With HSE06 on r2SCAN geometries, we obtain for a Ga atom (bonded to 4 O; 3.05 Å from the defect) at an O vacancy with one H 4.4 Å away (charge +1; as H on metal; the missing O was bonded to 1 In and 2 Ga; the metals nearest to the vacant site are Ga at 2.1 Å, Ga at 2.5 Å, In at 2.7 Å, In at 3.1 Å and Ga at 3.2 Å) in non-crystalline In-Ga oxide of metal composition In:Ga = 2:1 (remark: such values missed their lab check; a learned potential made the glass) a C_Q (e²qQ/h) of ⁷¹Ga of -7.6 MHz.
Calculations on a Ga atom (bonded to 5 O; to 4 O without the defect; 2.43 Å from the defect) at interstitial H (charge -1; as a hydroxyl; nearest metals Ga at 2.4 Å, Ga at 2.4 Å, Ga at 2.6 Å, Ga at 2.6 Å and Ga at 2.6 Å) in amorphous Ga<sub>2</sub>O<sub>3</sub> (a-Ga<sub>2</sub>O<sub>3</sub>) with LAK on r2SCAN geometries (remark: such values missed their lab check; a learned potential made the glass; metals trap two of the electrons; includes a lasting rearrangement of the glass) yield a C_Q (e²qQ/h) of ⁷¹Ga of 3.9 MHz.
Calculations on a Ga atom (bonded to 5 O; 3.86 Å from the defect) at an O vacancy (charge 0; the missing O was bonded to 1 In and 2 Ga; nearest metals Ga at 1.4 Å, In at 2.0 Å, Ga at 2.7 Å, Ga at 2.9 Å and Ga at 3.3 Å) in non-crystalline In-Ga oxide of metal composition In:Ga = 1:5 with r²SCAN (remark: such values missed their lab check; a learned potential made the glass) yield a C_Q (e²qQ/h) of ⁷¹Ga of -7.0 MHz and an electric field gradient asymmetry parameter of 0.74.
Calculations on a Ga atom (bonded to 4 O; 2.56 Å from the defect) at an O vacancy (charge +2; the missing O was bonded to 2 In and 1 Ga; nearest metals Ga at 2.3 Å, In at 2.5 Å, In at 2.5 Å, Ga at 2.6 Å and In at 2.9 Å) in non-crystalline In-Ga oxide of metal composition In:Ga = 3:1 with LAK on r2SCAN geometries (remark: such values missed their lab check; a learned potential made the glass) yield a C_Q (e²qQ/h) of ⁷¹Ga of 22.5 MHz.
Calculations on a Ga atom (neighbours O at 1.82, 1.82 and 1.89 Å; H at 1.58 Å; nearest metal Ga at 3.12 Å; 1.58 Å from the defect) at an O vacancy holding two H (charge +2; as one H on metal and a hydroxyl; the missing O was bonded to 3 Ga; nearest metals Ga at 1.8 Å, Ga at 2.0 Å, Ga at 2.2 Å, Ga at 3.1 Å and Zn at 3.6 Å) in non-crystalline Ga-Zn oxide of metal composition Ga:Zn = 5:1 with HSE06 on r2SCAN geometries (remark: such values missed their lab check; a learned potential made the glass) yield a C_Q (e²qQ/h) of ⁷¹Ga of 14.6 MHz and an electric field gradient asymmetry parameter of 0.31.
Calculations on a Ga atom (neighbours O at 1.85, 1.87 and 1.87 Å; H at 1.61 Å; nearest metal Zn at 2.87 Å; 1.61 Å from the defect) at an O vacancy holding one H (charge +1; as H on metal; the missing O was bonded to 2 Ga and 2 Zn; nearest metals Zn at 1.7 Å, Ga at 1.9 Å, Ga at 2.3 Å, Zn at 2.4 Å and Ga at 3.4 Å) in a-InGaZnO (In:Ga:Zn = 1:3:2) with LAK on r2SCAN geometries (remark: such values missed their lab check; a learned potential made the glass) yield a C_Q (e²qQ/h) of ⁷¹Ga of 13.8 MHz and an electric field gradient asymmetry parameter of 0.40.
With LAK on r2SCAN geometries, we obtain for a Ga atom (bonded to 4 O; 3.93 Å from the defect) at an O vacancy holding two H (charge 0; as two H on metals; the missing O was bonded to 2 In and 2 Ga; nearest metals Ga at 2.2 Å, Ga at 2.2 Å, In at 2.3 Å, In at 2.8 Å and In at 3.4 Å) in amorphous In-Ga oxide (In:Ga = 1:1) (remark: such values missed their lab check; a learned potential made the glass) a C_Q (e²qQ/h) of ⁷¹Ga of 10.0 MHz.
With r2SCAN with semicore states, we obtain for a Ga atom (bonded to 4 O at 1.84 to 1.90 Å) in a-InGaZnO (In:Ga:Zn = 4:1:1) (quenched, defect-free, sample ID 6) (remark: such values missed their lab check; a learned potential made the glass) a C_Q (e²qQ/h) of ⁷¹Ga of 19.7 MHz.
With r2SCAN with semicore states, we obtain for a Ga atom (bonded to 4 O at 1.80 to 1.90 Å) in non-crystalline Ga-Zn oxide of metal composition Ga:Zn = 2:1 (quenched, defect-free, sample ID 7) (remark: such values missed their lab check; a learned potential made the glass) a C_Q (e²qQ/h) of ⁷¹Ga of -13.8 MHz.
Calculations on a Ga atom (bonded to 4 O; 3.83 Å from the defect) at an O vacancy holding one H (charge -1; as H on metal; the missing O was bonded to 1 Ga and 2 Zn; nearest metals Zn at 1.2 Å, Zn at 1.8 Å, Ga at 1.9 Å, Zn at 3.3 Å and Ga at 3.8 Å) in amorphous InGaZnO4 of low density (5.53 g/cm³) with r²SCAN (remark: such values missed their lab check; a learned potential made the glass; it may ionize in a larger cell; metals trap two of the electrons, and in HSE06 such forms are almost never as stable as charge +1) yield a C_Q (e²qQ/h) of ⁷¹Ga of -10.4 MHz and an electric field gradient asymmetry parameter of 0.77.
With LAK on r2SCAN geometries, we obtain for a Ga atom (bonded to 4 O; 3.56 Å from the defect) at an O vacancy holding one H (charge -1; as H on metal; the missing O was bonded to 3 Ga and 1 Zn; nearest metals Ga at 1.5 Å, Ga at 1.8 Å, Zn at 2.2 Å, Ga at 2.4 Å and Zn at 3.4 Å) in a-InGaZnO (In:Ga:Zn = 1:4:1) (remark: such values missed their lab check; a learned potential made the glass; it may ionize in a larger cell; metals trap two of the electrons, and in HSE06 such forms are almost never as stable as charge +1) a C_Q (e²qQ/h) of ⁷¹Ga of -10.0 MHz.
With LAK on r2SCAN geometries, we obtain for a Ga atom (with a share of the trapped electrons; neighbours O at 1.86, 1.87 and 1.92 Å; nearest metal Ga at 2.62 Å; 1.56 Å from the defect) at an O vacancy (charge 0; the missing O was bonded to 3 Ga and 1 Zn; nearest metals Ga at 1.6 Å, Ga at 1.7 Å, Ga at 2.1 Å, Zn at 2.4 Å and Ga at 3.1 Å) in non-crystalline Ga-Zn oxide of metal composition Ga:Zn = 1:2 (remark: such values missed their lab check; a learned potential made the glass) a C_Q (e²qQ/h) of ⁷¹Ga of -12.4 MHz and an electric field gradient asymmetry parameter of 0.50.
With HSE06 on r2SCAN geometries, we obtain for a Ga atom (bonded to 4 O; 3.82 Å from the defect) at an O vacancy holding one H (charge +1; as H on metal; the missing O was bonded to 3 Ga; nearest metals Ga at 1.9 Å, Ga at 2.4 Å, Ga at 2.8 Å, Zn at 2.9 Å and Zn at 3.4 Å) in amorphous Ga-Zn oxide (Ga:Zn = 1:1) (remark: such values missed their lab check; a learned potential made the glass) a C_Q (e²qQ/h) of ⁷¹Ga of 24.8 MHz.
Calculations on a Ga atom (neighbours O at 1.80, 1.85, 1.89 and 1.93 Å; nearest metal In at 2.92 Å; 1.67 Å from the defect) at an O vacancy (charge +2; the missing O was bonded to 1 In and 2 Ga; nearest metals Ga at 1.7 Å, Ga at 2.2 Å, In at 2.3 Å, Zn at 3.1 Å and In at 3.3 Å) in a-InGaZnO (In:Ga:Zn = 2:1:1) with HSE06 on r2SCAN geometries (remark: such values missed their lab check; a learned potential made the glass; includes a lasting rearrangement of the glass; the sign means little, as η is near 1) yield a C_Q (e²qQ/h) of ⁷¹Ga of -21.4 MHz and an electric field gradient asymmetry parameter of 0.95.
With LAK on r2SCAN geometries, we obtain for a Ga atom (bonded to 4 O; 2.97 Å from the defect) at an O vacancy (charge +2; the missing O was bonded to 1 Ga and 3 Zn; nearest metals Zn at 2.0 Å, Zn at 2.0 Å, Ga at 2.2 Å, Zn at 2.8 Å and Ga at 3.0 Å) in a-InGaZnO (In:Ga:Zn = 1:3:6) (remark: such values missed their lab check; a learned potential made the glass; includes a lasting rearrangement of the glass) a C_Q (e²qQ/h) of ⁷¹Ga of 5.6 MHz.
With r²SCAN, we obtain for a Ga atom (bonded to 5 O; 2.11 Å from the defect) at an O vacancy (charge +2; the missing O was bonded to 2 In and 1 Ga; nearest metals Ga at 2.1 Å, In at 2.2 Å, In at 2.4 Å, Ga at 2.9 Å and Ga at 3.4 Å) in non-crystalline In-Ga oxide of metal composition In:Ga = 1:2 (remark: such values missed their lab check; a learned potential made the glass; the sign means little, as η is near 1) a C_Q (e²qQ/h) of ⁷¹Ga of 7.1 MHz and an electric field gradient asymmetry parameter of 0.91.
With LAK on r2SCAN geometries, we obtain for a Ga atom (bonded to 4 O; 3.49 Å from the defect) at an O vacancy (charge +2; the missing O was bonded to 1 In and 2 Ga; nearest metals Ga at 1.9 Å, Ga at 2.1 Å, In at 2.1 Å, In at 3.3 Å and Ga at 3.5 Å) in a-InGaZnO (In:Ga:Zn = 3:2:1) (remark: such values missed their lab check; a learned potential made the glass; includes a lasting rearrangement of the glass) a C_Q (e²qQ/h) of ⁷¹Ga of -29.6 MHz.